When the reaction hfac* → CF3C(O)CC(CF3)O* + H* on Al/Cu-terminated η2-CuAl(001) (axes b < c < a) (hfac: hexafluoroacetylacetonate) is calculated with harmonic transition-state theory on optB88-vdW//rev-vdW-DF2 (remark: the same calculation in rev-vdW-DF2 missed its lab check on barriers; a much lower path may exist), the base-10 logarithm of the forward reaction rate constant in s⁻¹ at 200 °C is -5.0, the base-10 logarithm of the forward reaction rate constant in s⁻¹ at 300 °C is -1.7, the base-10 logarithm of the forward reaction rate constant in s⁻¹ at 400 °C is 0.6 and the log10 of the reverse reaction rate per site in s⁻¹ at unit coverages and 300 °C is 2.6.
When the reaction Mo(Cp)* + H* → Mo* + CpH* on Mo(110) is calculated with harmonic transition-state theory on RPBE//rev-vdW-DF2 (remark: an adsorbate's ring lies on the surface, and has nearly left its metal; the saddle is only one stage's, and another may be higher; the barrier may be far too high, as the path may not begin at the reactant's lowest pose; DFT didn't follow the whole path), the log10(kf/s⁻¹) at 200 °C, per site at unit coverages is 2.8, the log10(kf/s⁻¹) at 300 °C, per site at unit coverages is 4.5 and the log10(kf/s⁻¹) at 400 °C, per site at unit coverages is 5.7.